Tl6AsCl3 [R-3c, rhombohedral] by r²SCAN+rVV10 -> cell volume per atom 32.2 Å^3/atom
Lu2Co11Ni6 [R-3m] by DFT-r2SCAN -> cell volume per atom 12.2 Å^3/atom
Ti3SiC4 [Immm, orthorhombic] by DFT-r2SCAN -> cell volume per atom 9.6 Å^3/atom
Cr5O8 [P-1, triclinic] by r²SCAN+U -> cell volume per atom 9.8 Å^3/atom
KCaSb [P4/nmm, tetragonal] by r²SCANh -> cell volume per atom 39.1 Å^3/atom
NiPtAl3 [C2/m, monoclinic] by DFT-r2SCAN -> cell volume per atom 14.8 Å^3/atom
Sr3Bi2Si3O12 [P-3, trigonal] by HSEsol -> cell volume per atom 14.7 Å^3/atom
lithium iron(III) oxide [Pbcn, orthorhombic] by r²SCAN+U -> cell volume per atom 8.6 Å^3/atom
ThZrSb [P4/nmm, tetragonal] by r²SCAN+rVV10 -> cell volume per atom 26.9 Å^3/atom
PbAu2O4 [I41/a, tetragonal] by DFT-PBE -> cell volume per atom 14.9 Å^3/atom
ScTi6Cl16 [P-3m1] by r²SCAN+rVV10 -> cell volume per atom 21.1 Å^3/atom
Sn2(BO3)Br [P-3c1, trigonal] by DFT-PBE -> cell volume per atom 20.3 Å^3/atom